First-principles data

Crystal & Symmetry & System & Theory & Remark & Result \\
\hline
triclinic MoNb2Ti4 & P-1 & (001) surface, film thickness 18.1 Å & hybrid DFT (HSE06) & doubtful: it includes the strain energy of another functional's geometry & surface energy γ 2.3 J m-2 \\
monoclinic SnSr2S3 & C2/c & (001) surface, film thickness 4.0 Å & DFT (r2SCAN) & - & electron affinity (EA) 2.8 eV \\
tetragonal strontium oxyorthosilicate (Sr3SiO5) & P4/ncc & - & DFT (r2SCAN) & - & heat of formation -3.2 eV atom⁻¹ \\
hexagonal CrTiC2 & P63/mmc & point defect Si_C, 1 out of 16 & hybrid DFT (HSE06) & - & D(E) averaged from about 0.4 eV below to about 0.4 eV above E_F 0.201 states/eV per atom \\
cubic RhIr7 & Fm-3m & point defect Pt_Ir (next to 10 Ir and 2 Rh), 1 out of 28 & MACE-MPA-0 (machine-learned potential) & - & ΔE_sub 0.1 eV \\
D019 Ir3Mo & - & - & DFT (r2SCAN) & - & D(E) averaged from about 0.4 eV below to about 0.4 eV above E_F 0.617 states/eV per atom \\
tetragonal IrMnCaGe2 & I-4m2 & (100) surface, film thickness 8.0 Å & rVV10 & - & D(E) averaged from about 0.2 eV below to about 0.2 eV above E_F 0.547 states/eV per atom; spin polarization P close to the Fermi level 4.40 %; maximum site-projected spin moment 3.212 μB \\
monoclinic Cs5F4Cl & C2/m & (110) surface, film thickness 8.1 Å & DFT-LDA & - & VBM depth below vacuum 5.3 eV \\
Cu2HgSiS4 & I-42m & - & DFT (PBEsol) & - & heat of formation -0.4 eV atom⁻¹ \\
tetragonal Ir2FeTi3 & P4/mmm & (101) surface, film thickness 14.0 Å & hybrid DFT (HSE06) & - & calculated E_g 0.0 eV \\
monoclinic neptunium disilicide (NpSi2) & C2/c & point defect Ta_Np, 1 out of 8 & MACE-MPA-0 (machine-learned potential) & - & ΔE_sub 1.6 eV \\
rhombohedral chromium disulfide (CrS2) & R3m & 2D sheet, 2-layer slab & HISS & - & calculated min. direct gap 1.089 eV; directionally averaged hole effective mass (harmonic mean) 0.507 m₀ \\